Computed values

crystal, space group, case, method, remark, result
wurtzite GaN, P63mc, "vacancy of N next to interstitial H, charge 0, atom: N with 4 Ga at 1.92 to 1.96 Å, 3.3 Å from the defect", PBEsol ΔSCF on r2SCAN geometries, such values missed their lab check, core-level N 1s binding-energy shift (relative to the perfect crystal) -0.35 eV
the gas-phase dissociative ionization e⁻ + Nb(SH)5 → Nb(SH)4⁺ + SH + 2 e⁻, -, -, B2GP-PLYP-D3(BJ)//ωB97X-D3(BJ), not checked against measurements, thermochemical threshold energy at 0 K 9.33 eV
"H-capped Si(100)-(2×1) dimer surface, one H per dimer atom, after Cl substitution of 5.1 H per square nanometre", -, 1.18 nm² slab cell, r2SCAN+rVV10, -, mean Bader charge before the modification (surface Si bonded to 1 Cl of the added atoms) 0.68 e; mean Bader charge after the modification (surface Si bonded to 1 Cl of the added atoms) 0.71 e; mean length of the intact back bonds to Si before the modification (surface Si bonded to 1 Cl of the added atoms) 2.373 Å; mean length of the intact back bonds to Si after the modification (surface Si bonded to 1 Cl of the added atoms) 2.376 Å
reaction Ru(PhEt)* → Ru(cyclo[C(CHCH3)CHCHCHCHCH])* + H* on Ru(10-11), -, PhEt: ethylbenzene, rev-vdW-DF2, -, C-H distance in the transition state (breaking bond) 1.55 Å; magnitude of the transition state's imaginary frequency (rigid slab) 911 cm-1; net Bader charge on the adsorbate in the transition state 0.00 e; zero-point correction to the forward barrier -0.18 eV
InP (indium phosphide), -, "arsenic replacing phosphorus, electrically neutral", HSE06 (partly with r2SCAN force constants) + T-matrix and Boltzmann transport, the same calculation in r2SCAN missed its lab check, lattice thermal conductivity at 300 K (1e17 defects/cm³) 71.7 W/(m K); lattice thermal conductivity at 300 K (1e18 defects/cm³) 71.2 W/(m K); lattice thermal conductivity at 300 K (1e19 defects/cm³) 66.9 W/(m K); lattice thermal conductivity at 300 K (1e20 defects/cm³) 48.3 W/(m K); lattice thermal conductivity at 300 K (1e21 defects/cm³) 24.8 W/(m K)
surface reaction (CH3)3CNH2(ads) + O(ads) → (CH3)3CNH(ads) + OH(ads) on Mo(110), -, -, harmonic transition-state theory on optB88-vdW//rev-vdW-DF2, the same calculation in rev-vdW-DF2 missed its lab check on barriers; a lower minimum lies just before the saddle, "log10 of the forward rate constant in s⁻¹ (200 °C, per site at unit coverages) 3.7; log10 of the forward rate constant in s⁻¹ (300 °C, per site at unit coverages) 5.2; log10 of the forward rate constant in s⁻¹ (400 °C, per site at unit coverages) 6.3"
zinc-blende SiGe, F-43m, "interstitial Si, an ordered alloy, charge -1, spin 1/2, about C1 symmetry, nucleus: Si with 3 Ge at 2.34 to 2.56 Å and 1 Si at 2.46 Å, part of the defect, 2.55 Å from the atom with the most spin", PBEsol on HSE06 geometries, the state is in doubt; probably depends on the cell's size; the isotropic part lacks core polarization, isotropic ²⁹Si hyperfine coupling a -12.4 MHz; axial ²⁹Si hyperfine coupling b (A∥ = a + 2b) -13.0 MHz
6-atom Al cluster on TiN(111) capped by 1 ML NH occupying the N sites of the following layer, -, adsorbed without reacting with the surface, r2SCAN+rVV10, this method missed its lab check; an idealized termination, energy of the heaped or upright form less the flat-lying form -2.26 eV
alpha-Al2O3, R-3c, "Se on O's site, net spin 0 μB at charge +4 and 1 μB at charge +3", HSE06, it has rearranged away from the named sites; one charge is never the lowest (negative U); an unsure charge correction; such values missed their lab check, "relaxation energy (charge +4, from the geometry of charge +3) 2.11 eV; Huang Rhys factor (charge +4, from the geometry of charge +3) 45; effective phonon energy (charge +4, along the +4/+3 configuration coordinate) 42 meV; relaxation energy (charge +3, from the geometry of charge +4) 2.02 eV; Huang Rhys factor (charge +3, from the geometry of charge +4) 48; effective phonon energy (charge +3, along the +4/+3 configuration coordinate) 36 meV"
β-phase Ga2O3 (C2/m) at a doping level of 1.6×10²¹ cm⁻³ (Mo substituting for 4.17% of the Ga atoms), -, "ordered neutral dopants, site CN = 6 (O neighbors), undoped-host lattice (r2SCAN), w/o SOC", LAK on r2SCAN geometries, not checked against measurements, theoretical mean energy of the lowest majority-spin Mo d level in the gap (above the valence band edge) 2.24 eV; theoretical bottom of the lowest majority-spin Mo d level in the gap (above the valence band edge) 2.21 eV; theoretical top of the lowest majority-spin Mo d level in the gap (above the valence band edge) 2.26 eV; filling of the lowest majority-spin Mo d level in the gap 100 %; share on Mo of the lowest majority-spin Mo d level in the gap 82 %
one CO molecule on free-standing monolayer h-BN with a ten-atom hole (two fused rings) whose 8 rim atoms each carry one H, -, "the relaxed defect's two sides differ, and one is called the upper", transition-state theory on rev-vdW-DF2 on r2SCAN+rVV10 geometries, "not checked against measurements; rough, by a factor of ten or more; no tunnelling", "log10 of the rate of crossing the barrier through the sheet in s⁻¹ (per opening, from the gas at 1 bar, 25 °C) 3.0; log10 of the rate of crossing the barrier through the sheet in s⁻¹ (per opening, from the gas at 1 bar, 400 °C) 4.9"
cluster of 5 Ru atoms on Cu(111), -, most favorable stacked or standing-up configuration, r2SCAN+rVV10, its magnetic state differs between methods, shortest Ru-Ru distance within the cluster 2.39 Å; shortest distance to a surface Cu atom 2.50 Å; net Bader charge on the cluster 0.14 e; net Hirshfeld spin moment on the cluster 7.9 μB; adhesion energy against the free cluster frozen in this shape (positive if bound) 9.35 eV
single Ru atom on a suspended 1T-PtSe2 monolayer containing a single Pt vacancy, -, -, rev-vdW-DF2 on r2SCAN+rVV10 geometries, the same calculation in r2SCAN+rVV10 missed its lab check, energy relative to the free atom (at the transition state for passing through) -3.00 eV; energy relative to an adatom on the pristine sheet (at the transition state for passing through) 0.52 eV
amorphous InGaZnO4 of low density (4.75 g/cm³), -, "O atom (bonded to 3 In; 3.11 Å from the defect) at interstitial H (charge -1; as H on metal; nearest metals Ga at 1.6 Å, Zn at 2.1 Å, Ga at 3.2 Å, Zn at 3.4 Å and In at 3.7 Å)", r2SCAN, such values missed their lab check; a learned potential made the glass; usually not the lowest form at this charge, quadrupole coupling C_Q of ¹⁷O 5.13 MHz; field-gradient asymmetry η 0.47
InAs (indium arsenide), -, "fluorine replacing arsenic, neutral charge state, relaxed off-site F, interstitial-vacancy-like configuration", r2SCAN, "the host's gap nearly or wholly closes in this functional; rough, as a distortion around the defect is nearly unstable", on-site force constant of F (softest direction) 0.9 eV/Å²; on-site force constant of F (intermediate direction) 1.8 eV/Å²; on-site force constant of F (stiffest direction) 7.7 eV/Å²
β-Si3N4, P63/m, "Nb on Si's site, charge +1, no free-carrier scattering, averaged over directions", r2SCAN + T-matrix and Boltzmann transport, this method missed its lab check on dopants that give free carriers; the defect's scattering is probably a little low; may not be converged in the phonon mesh; this method makes the pure crystal's conductivity far too high, lattice thermal conductivity at 300 K (1e17 defects/cm³) 204 W/(m K); lattice thermal conductivity at 300 K (1e18 defects/cm³) 197 W/(m K); lattice thermal conductivity at 300 K (1e19 defects/cm³) 156 W/(m K); lattice thermal conductivity at 300 K (1e20 defects/cm³) 76.5 W/(m K)
(101) facet of SiO2 in the α-cristobalite phase capped with 4.9 F per nm², -, "surface O atom (bonded to Si, and to O of the adsorbate; 2.5 Å below the adsorbate-free surface's top heavy atom) beside adsorbed atomic O, θ = 0.61 nm⁻²", r2SCAN ΔSCF on r2SCAN+rVV10 geometries, "its lab check passed, but had no case like this; a bond of the surface opens; less sure, as electrons probably drifted into a level that the hole pulls down", "core-level O 1s binding energy (from the vacuum level of the adsorbate-free surface, calibrated to one measured line) 540.30 eV; core-level O 1s binding-energy shift (relative to the substrate's own line) 1.32 eV; final-state (screening) part of the O 1s shift (relative to the substrate's own line) -0.17 eV"
bare Au(111), -, "ordered monolayer of the phosphonic acid C8H19O3P (R-PO(OH)2 → RPO3* + H2, R = octyl), 3.92 molecules per nm², 2 per cell", optB88-vdW on rev-vdW-DF2 geometries, not checked against measurements; noisy by about 0.05 eV; without the herringbone reconstruction, work function of the uncoated surface 5.51 eV
"Pca21-phase HfO2 with V on 12.5% and vacancies on 3.12% of the cation sites, the vacancies compensating the dopant charge", -, "fully relaxed, single Hf27V4O64 SQS", HSE06, not checked against measurements, lattice constant a 5.325 Å; lattice constant b 4.987 Å; lattice constant c 5.073 Å
single K atom on freestanding monolayer h-BN with a tetravacancy (one N and its three nearest neighbours missing), -, at the energy maximum along the penetration reaction coordinate, r2SCAN+rVV10, -, distance from the sheet's mid-plane 0.03 Å; Bader charge of K 0.85 e; Hirshfeld moment of K 0.01 μB; net spin moment 1 μB; shortest K-N distance 2.54 Å; shortest K-B distance 2.83 Å
the gas-phase reaction [V(OH)4]2 → 2 V(OH)4, -, -, a collision-limit estimate on r2SCAN-D4//PBE0-D3(BJ), not checked against measurements; a ground state's spin is unsure, log10 of an upper bound on the high-pressure rate constant in s⁻¹ (200 °C) 9.6; log10 of an upper bound on the high-pressure rate constant in s⁻¹ (300 °C) 11.5; log10 of an upper bound on the high-pressure rate constant in s⁻¹ (400 °C) 12.9
an uncharged 180° domain wall in an NbOI2-type monolayer of NbOCl2, -, "started between two pairs of chains, two walls per 4 cells", LDA, "not checked against measurements; the wall may be at a saddle, and functionals differ widely", wall energy (negative if stripes are preferred) 0.10 meV/Å; wall width (from the steepest gradient between rows) 4.0 Å; peak polar displacement between the walls as a share of the uniform layer's 1
Cl atom elimination from InF2Cl upon gas-phase electron capture to leave the InF2⁻ anion, -, -, B2GP-PLYP-D3(BJ)//ωB97X-D3(BJ), not checked against measurements, thermochemical threshold energy at 0 K 0.33 eV
fragmentation of surface-bound Al(iPr-amd)(C2H5)2 into Al(C2H5)2 and iPr-amd adsorbates on the (110) face of CoAl (Al/Co-terminated), -, "iPr-amd: N,N'-diisopropylacetamidinate", optB88-vdW//rev-vdW-DF2, the same calculation in rev-vdW-DF2 missed its lab check, activation barrier from the adsorbed reactant 0.05 eV; energy of the transition state relative to the gas-phase reactant -1.41 eV